DFT results

Task: estimate the HSE06 on r2SCAN geometries result for an O atom (bonded to 2 In and 2 Zn; 3.62 Å from the defect) at interstitial H (charge -1; as H on metal; nearest metals Ga at 1.6 Å, Zn at 2.0 Å, Ga at 2.7 Å, Ga at 2.8 Å and Zn at 3.0 Å) in a-InGaZnO$_{4}$ (cooling rate 3 K/ps) (remark: such values missed their lab check; a learned potential made the glass; usually not the lowest form at this charge).
Answer: quadrupole coupling C_Q of ¹⁷O -2.41 MHz

Task: estimate the LAK on r2SCAN geometries result for an O atom (bonded to 3 Ga; 3.39 Å from the defect) at interstitial H (charge -1; as a hydroxyl; nearest metals Ga at 2.4 Å, In at 2.6 Å, In at 2.7 Å, In at 3.2 Å and In at 3.2 Å) in amorphous In-Ga-Zn oxide (In:Ga:Zn = 2:2:1) (remark: such values missed their lab check; a learned potential made the glass; metals trap two of the electrons, and in HSE06 such forms are almost never as stable as charge +1; includes a lasting rearrangement of the glass).
Answer: quadrupole coupling C_Q of ¹⁷O 5.46 MHz

Q: What does LAK on r2SCAN geometries give for an O atom (bonded to 1 Ga and 2 Zn; 2.71 Å from the defect) at interstitial H (charge +1; as a hydroxyl; nearest metals Zn at 2.2 Å, Zn at 2.4 Å, Ga at 2.4 Å, Zn at 2.5 Å and Zn at 2.5 Å) in amorphous oxide with a metal composition of In:Ga:Zn = 1:3:2 (remark: such values missed their lab check; a learned potential made the glass)?
A: The quadrupole coupling C_Q of ¹⁷O is 3.96 MHz.

Q: What does HSE06 on r2SCAN geometries give for an O atom (bonded to 1 In and 3 Zn at 1.90 to 2.21 Å) in amorphous oxide with a metal composition of In:Ga:Zn = 5:1:3 (non-defective cell, melt-quench realization 1) (remark: such values missed their lab check; a learned potential made the glass)?
A: The quadrupole coupling C_Q of ¹⁷O is -2.58 MHz.